Calculated properties

- Cd2HfSiO6 (Cm): r2SCAN (remark: doubtful: it includes the strain energy of another functional's geometry) mixing energy relative to CdHfO3 and CdSiO3 in the Cm structure 40.39 meV atom⁻¹